Compound & Symmetry & Case & Theory & Remark & Result \\
\hline
β-Si$_3$N$_4$(0001) with 6.0 NH$_2$/nm² and 6.0 NH/nm² & - & band of the antisymmetric Si-N stretch of NH bonded to two Si (one mode per cell) at the reacting site before the step N-H* + Si(nPr)Cl3 → N-Si(nPr)Cl2* + HCl, slab model with a cell area of 1.5 nm² & rev-vdW-DF2 & such values missed their lab check in r2SCAN+rVV10; less sure, as it couples to atoms that were held & harmonic vibrational wavenumber ν̃ 926 cm^-1 \\
amorphous InGaZnO4 with 6.9 OH per nm² & - & band of the Ga-O stretch of O bonded to Ga and Si (mixed with the Si-O stretch of O bonded to Ga and Si; symmetric Si-C stretch of CH3 bonded to Si; one mode per cell) at the reacting site after the step O-H* + SiMe3(NMe2) → O-SiMe3* + HNMe2, 1.2 nm² cell & r2SCAN+rVV10 & such values missed their lab check in r2SCAN+rVV10; one small patch, and a learned potential made the glass; the product may have lower forms & harmonic vibrational wavenumber ν̃ 509 cm^-1; harmonic frequency of the deuterated isotopologue (D replacing H) 478 cm^-1 \\
diamond-cubic Ge & Fd-3m & In on Ge's site next to P on Ge's site, at the measured lattice, charge 0, C3v symmetry, local vibrational mode: the 2nd highest of 2 & DFT (PBEsol) & - & harmonic frequency calculated in the 64-atom host supercell with one k-point 333 cm^-1 \\
α-cristobalite SiO2(101) with 4.9 single silanols per nm² & - & band of the symmetric Si-C stretch of CH3 bonded to Si (mixed with the symmetric Si-O stretch of O bonded to two Si; one mode per cell) at the reacting site before the step O-SiMe3* + ZnEt2 → O-ZnEt* + SiMe3Et (earlier: SiMe3(NMe2) binds at O-H and loses NMe2 as HNMe2), 1.6 nm² cell & rev-vdW-DF2 & such values missed their lab check in r2SCAN+rVV10; less sure, as it couples to atoms that were held & harmonic vibrational wavenumber ν̃ 579 cm^-1 \\
hydroxylated monoclinic HfO$_2$(001) slab carrying 7.6 bridging OH groups per square nanometer & - & band of the O-H stretch of OH bonded to two Hf (3 modes per cell) at the reacting site before the step O-H* + MoO2Cl2 → O-MoO2Cl* + HCl, slab model with a cell area of 1.1 nm² & rev-vdW-DF2 & such values missed their lab check in r2SCAN+rVV10 & mean harmonic wavenumber weighted by IR intensity 3699 cm^-1 \\
zircon-type hafnium silicate & - & defect pair of La incorporated on the Hf sublattice and an interstitial H atom, charge 0, C1 symmetry, local vibrational mode: the 2nd highest of 4, a bend or wag of H across its bond to O & PBEsol at r2SCAN's lattice & - & harmonic frequency calculated in the 96-atom host supercell with one k-point 1256 cm^-1 \\
α-gallium nitride & - & defect pair of Fe incorporated on the Ga sublattice and Mg incorporated on the Ga sublattice, charge 0, Cs symmetry, local vibrational mode: the 3rd highest of 3, in a phonon gap & r2SCAN meta-GGA & its lab check passed, but had no case like this & ω$_{harm}$ 362 cm^-1; harmonic wavenumber ν̃ of the ²⁶Mg-labelled defect (²⁶Mg replacing ²⁴Mg) 358 cm^-1 \\
H-passivated diamond(111) with a single H on each top-layer C & - & band of the antisymmetric C-H stretch of CH3 bonded to N (the lower in wavenumber of 2 such; 6 modes per cell) at the reacting site after the step C-H* + Hf(NMe2)4 → C-Hf(NMe2)3* + HNMe2, slab model with a cell area of 0.9 nm² & DFT (PBEsol) & the product may have lower forms & mean harmonic wavenumber weighted by IR intensity 2893 cm^-1 \\
wurtzite aluminum nitride & - & defect pair of Hf incorporated on the Al sublattice and an interstitial H atom, charge 0, Cs symmetry, local vibrational mode: the highest of 3, mainly a stretch of Hf-H & HSE06 at r2SCAN's lattice & - & ω$_{harm}$ 1878 cm^-1 \\
bare Rh(111) & - & band of the rock of CH2 bonded to C and two Rh (one mode per cell) at the reacting site before the step Et* + H* → C2H6 (earlier: C2H6 dissociates at a bond to H), 1.0 nm² cell & DFT (PBEsol) & such values missed their lab check in r2SCAN+rVV10 & harmonic vibrational wavenumber ν̃ 526 cm^-1 \\
monoclinic zirconium dioxide & - & defect pair of C incorporated on the O sublattice and Hf incorporated on the Zr sublattice, charge +4, at a 3-fold site of O, C1 symmetry, local vibrational mode: the highest of 3 & PBEsol at r2SCAN's lattice & its lab check passed, but had no case like this; the structure may be metastable in r2SCAN & ω$_{harm}$ 1281 cm^-1 \\
zinc blende aluminum arsenide & F$\bar{4}$3m & defect pair of Si incorporated on the Al sublattice and Te incorporated on the As sublattice, charge 0, C3v symmetry, local vibrational mode: the highest of 3, 2-fold degenerate, in a phonon gap & r2SCAN meta-GGA & its lab check passed, but had no case like this & ω$_{harm}$ 320 cm^-1; harmonic frequency calculated in the 64-atom host supercell with one k-point 324 cm^-1; ω$_{harm}$ (defect ²⁸Si → ³⁰Si) 317 cm^-1 \\
clean Ir(111) surface & - & band of the skeletal bend at N bonded to two C, Hf and Ir (mixed with the skeletal bend at Hf bonded to three Ir and three N; the lower in wavenumber of 2 such; 2 modes per cell) at the reacting site after the step Hf(NMe2)4 → Hf(NMe2)3* + NMe2*, slab model with a cell area of 1.0 nm² & rev-vdW-DF2 & such values missed their lab check in r2SCAN+rVV10; the product may have lower forms & mean harmonic wavenumber weighted by IR intensity 429 cm^-1 \\
4H-SiC & P63mc & Cl on C's site next to interstitial O, 4H polytype, charge +1, Cs symmetry, local vibrational mode: the only one, an asymmetric Si-O-Si stretch & r2SCAN meta-GGA & the structure may be metastable in r2SCAN; may depend on the cell's size and k-points & ω$_{harm}$ 1087 cm^-1; harmonic vibrational frequency with ¹⁸O substituted for ¹⁶O at the defect O atom 1045 cm^-1 \\
otherwise clean Si0.75Ge0.25(001)-2×1 & - & band of the bend of SiH bonded to three Si (mixed with the bend of SiH bonded to Ge and two Si; 2 modes per cell) at the reacting site before the step H* + H* → H2(g) (at the two atoms of one dimer (Si-H and Si-H)), slab model with a cell area of 2.4 nm² & rev-vdW-DF2 & - & mean harmonic wavenumber weighted by IR intensity 600 cm^-1 \\
H-terminated Si(100)-(2×1) (one H per dimer atom) & - & band of the Si-H stretch of SiH bonded to three Si (the 2nd highest in wavenumber of 3 such; 2 modes per cell) at the reacting site after the step Si-H* + Ir(acac)3 → Si-Ir(acac)2* + Hacac, slab model with a cell area of 1.2 nm² & r2SCAN+rVV10 & the product may have lower forms & mean harmonic wavenumber weighted by IR intensity 2210 cm^-1; anharmonicity-corrected wavenumber (Morse model) 2134 cm^-1; harmonic frequency of the deuterated isotopologue (D replacing H) 1589 cm^-1 \\
cubic gallium arsenide & - & defect pair of Se incorporated on the As sublattice and Si incorporated on the As sublattice, charge 0, Cs symmetry, local vibrational mode: the 2nd highest of 3 & HSE06 at r2SCAN's lattice & - & harmonic frequency calculated in the 64-atom host supercell with one k-point 409 cm^-1 \\
HfZrO4 & Pc & interstitial O, polar orthorhombic phase, Hf and Zr in alternate (001) planes, charge -2, C1 symmetry, local vibrational mode: the only one & RPBE at r2SCAN's lattice & its lab check passed, but had no case like this; may lie within the host's longitudinal optical band & ω$_{harm}$ 795 cm^-1 \\
clean W(110) surface & - & band of the rock of CH2 bonded to C and Ru (mixed with the rock of CH3 bonded to C; C-C stretch of CH3 bonded to C; the higher in wavenumber of 2 such; one mode per cell) at the reacting site after the step Ru(dmbd)(CO)3 → Ru(dmbd)(CO)2* + CO* (dmbd = 2,3-dimethylbutadiene), slab model with a cell area of 1.1 nm² & r2SCAN+rVV10 & such values missed their lab check in r2SCAN+rVV10; the product may have lower forms & harmonic vibrational wavenumber ν̃ 1204 cm^-1 \\
rutile germania & - & defect pair of N incorporated on the O sublattice and N incorporated on the O sublattice, charge -1, C1 symmetry, local vibrational mode: the 2nd highest of 2, mainly a stretch of Ge-N & HSE06 at r2SCAN's lattice & its lab check passed, but had no case like this; may lie within the host's longitudinal optical band & ω$_{harm}$ 875 cm^-1 \\
clean Mo(110) surface & - & band of the skeletal bend at CH bonded to two C and two Mo (mixed with the skeletal bend at CH bonded to two C and Mo; the lower in wavenumber of 2 such; one mode per cell) at the reacting site after the step C5H5* → C5H4* + H* (earlier: Cp is adsorbed alone), slab model with a cell area of 1.1 nm² & DFT (PBEsol) & such values missed their lab check in r2SCAN+rVV10; the product may have lower forms & harmonic vibrational wavenumber ν̃ 569 cm^-1 \\
adsorbate-free MgO(100) & - & band of the antisymmetric N-C stretch of CH3 bonded to N (one mode per cell) at the reacting site after the step SiMe3(NMe2) → SiMe3* + NMe2*, slab model with a cell area of 1.4 nm² & HSE06-D3(BJ) & such values missed their lab check in r2SCAN+rVV10; the product may have lower forms & harmonic vibrational wavenumber ν̃ 1193 cm^-1 \\
zircon (ZrSiO$_4$) & - & defect pair of P incorporated on the Si sublattice and a Zr vacancy, charge -1, C1 symmetry, local vibrational mode: the highest of 3 found about its light atoms, mainly a stretch of O-P & r2SCAN meta-GGA & its lab check passed, but had no case like this & ω$_{harm}$ 1183 cm^-1; harmonic LVM frequency with one ¹⁶O located 1.50 Å from the defect P replaced by ¹⁸O 1152 cm^-1 \\
clean Ru(0001) surface & - & band of the Ru-C stretch of C bonded to Ni, O and Ru (mixed with the motion of the slab's own bonds; skeletal bend at Ni bonded to three C and three Ru; 2 modes per cell) at the reacting site after the step Ni(CO)4 → Ni(CO)3* + CO*, slab model with a cell area of 1.0 nm² & DFT (PBEsol) & such values missed their lab check in r2SCAN+rVV10; the product may have lower forms & mean harmonic wavenumber weighted by IR intensity 445 cm^-1 \\